First-principles data

amorphous SiO2 with 1.4 free OH per nm², ligand transfer O* + SiF4 → O-SiF3* + F*, which hands F to a top Si atom (originally bonded to 4 O), 1.45 nm² cell
functional: ωB97M-V//r²SCAN+rVV10
remark: not checked against measurements; one patch of a glass that a learned potential made; the site is in a strained three-membered ring; the surface is metastable, as it has a lower form
reactant adsorption energy before reaction (negative means binding): -0.50 eV
reaction energy with the separated reactants as the zero of energy: -1.85 eV